DFT results

Formula  Space group  Case  Theory  Bulk modulus [GPa]
Ag4HgGe2Te7  Cc  -  MACE-MPA-0+D3(BJ) (machine-learned potential)  35
Co3Ni4Pt  P2/m  -  PET-OMat-S (machine-learned potential)  186
PdS2Br6  #2  on the lattice of PdSe2Br6  HSE06+D3  4
MoCr2WTi2  #12  -  MACE-MPA-0 (machine-learned potential)  207
Cu3TeS3F  #160  -  DFT (PBEsol)  72
SnLaO2Br  #107  -  DFT (PBEsol)  39
IrSe2  #205  -  DFT (r2SCAN)  147
Ta3Co2Mo4  P-3m1  -  MACE-MPA-0 (machine-learned potential)  224
KCsGe2H6  #6  -  DFT (r2SCAN)  11
Zn4CdSeTe4  #44  -  SevenNet-l3i5 (machine-learned potential)  45
InAg4  #166  -  DFT (PBEsol)  98
Cd6S2SeTe3  Cm  -  PET-OMAD-S+D3(BJ) (machine-learned potential)  52
Al7MgSr2  #115  -  MACE-MPA-0 (machine-learned potential)  51
TiHf3C2Se2  #164  -  SevenNet-l3i5 (machine-learned potential)  163
MgRu2CoC  P4/mmm  -  hybrid DFT (HSE06)  244
Ba2NaO6Br  #225  -  MACE-MPA-0 (machine-learned potential)  71